DFT results

At the PBEsol on HSE06 geometries level, a Fe-for-Zn substitution (FeZn) in ZnO (charge +1, spin 5/2, about C3v symmetry, nucleus: Zn with 4 O at 1.95 to 2.03 Å, 3.26 Å from the atom with the most spin, mean of 9 alike) (remark: the isotropic part lacks core polarization) shows an a_iso(⁶⁷Zn) of 1.11 MHz and a ⁶⁷Zn anisotropic hyperfine constant b (A∥ = a + 2b) of 0.28 MHz. At the PBEsol on HSE06 geometries level, the Zn–Si complex (ZnGa–SiGa) in InGaZnO4 in P2/m (Ga and Zn ordered in rows, charge +1, spin 1/2, about C1 symmetry, nucleus: Zn with 5 O at 1.95 to 2.17 Å, part of the defect, 2.15 Å from the atom with the most spin) (remark: the isotropic part lacks core polarization) shows an a_iso(⁶⁷Zn) of -9.35 MHz and a ⁶⁷Zn anisotropic hyperfine constant b (A∥ = a + 2b) of 1.40 MHz.